According to RPBE + transition-state theory with r²SCAN vibrations, WSi$_{2}$ (tungsten disilicide) (space group I4/mmm, #139) (0.2 at.% excess W) (remark: the same calculation in r2SCAN missed its lab check on diffusion in compounds; may not be converged with the cell's size; a lower path may exist) has a Arrhenius activation energy at 300 °C of the net-transport (not tracer) diffusivity of Si (along c) of 1.64 eV, a log10 of the net-transport (not tracer) diffusivity of Si in cm²/s at 100 °C (along c) of -24.4, a log10 of the net-transport (not tracer) diffusivity of Si in cm²/s at 300 °C (along c) of -16.7 and a log10 of the net-transport (not tracer) diffusivity of Si in cm²/s at 400 °C (along c) of -14.5.